First-principles data

formula & symmetry & system & method & remark & result \\
\hline
MgSe8Zn7 & F-43m, No. 216 & F(i), ordered compound, μi set to the pure elements & hybrid DFT (HSE06) & a lower state may be missing; not checked against measurements & defect formation enthalpy with the Fermi energy at midgap -2.23 eV; q minimizing the formation energy E_f(q) at EF = Eg/2 above the VBM -1 e; E_f(q = +1, EF = E_VBM) -2.17 eV; E_f(q = -1, EF = E_VBM) -0.98 eV \\
rhombohedral Bi2Te3 & - & Sn(Bi), Δμi = 0 for all elements, relative to the elemental phases & rev-vdW-DF2 with HSE06 band edges & not checked against measurements & defect formation enthalpy with the Fermi energy at midgap 0.04 eV; q minimizing the formation energy E_f(q) at EF = Eg/2 above the VBM -1 e \\